Q: What does HSE06 hybrid DFT give for a Se atom occupying a Sb lattice site (Se_Sb) (site 1 of 3) in ordered InP0.625Sb0.375 (P1, #1) (1 of 6 replaced)?
A: The calculated gap between filled and empty levels is 0.000 eV.

Task: estimate the r2SCAN meta-GGA result for a Na atom occupying a Sr lattice site (Na_Sr) in SrB6 (strontium hexaboride) (Pm-3m, #221) (1 of 8 replaced).
Answer: calculated gap between filled and empty levels 0.000 eV

Q: What does HSE06 hybrid DFT give for a Ti atom occupying a Sc lattice site (Ti_Sc) in ScCsS2 (R-3m, #166) (1 of 7 replaced)?
A: The calculated gap between filled and empty levels is 2.019 eV, the net spin moment of the cell is 1 μB and the largest spin moment on one atom is 0.889 μB.

Task: estimate the r2SCAN meta-GGA result for ZnHg5Te6 (P3m1, #156).
Answer: calculated gap between filled and empty levels 0.000 eV

Task: estimate the HSE06 hybrid DFT result for a Ti atom occupying a vanadium lattice site (Ti_V) in VPO4F (C2/c, #15) (1 of 4 replaced).
Answer: calculated gap between filled and empty levels 2.880 eV, net spin moment of the cell 3 μB and largest spin moment on one atom 0.996 μB

Q: What does GW (G₀W₀@r2SCAN) give for a neutral C-site vacancy (V_C) in AgNCO (P2_1/m, #11) (simulation box of 32 atoms)?
A: The calculated gap between filled and empty levels is 2.188 eV.

Task: estimate the DFT-LDA result for a Sb atom occupying a Sn lattice site (Sb_Sn) in SnHgSe (P3m1, #156) (1 of 9 replaced).
Answer: calculated gap between filled and empty levels 0.000 eV

Task: estimate the DFT-LDA result for a neutral H interstitial (H_i) in AlGa5As2Sb4 (Cm, #8) (simulation box of 36 atoms).
Answer: calculated gap between filled and empty levels 0.000 eV